Rb2KNbO4 in I-42m by hybrid DFT (HSE06) -> conduction-band effective mass 0.60 m0